Computed values

## CoAl (R-3m), (10-10) surface, 4.6 Å film
DFT (PBEsol) results
mean distance to the nearest neighbour: 2.361 Å
distance between the film's outermost nuclei: 3.798 Å
shortest distance between two atoms: 2.329 Å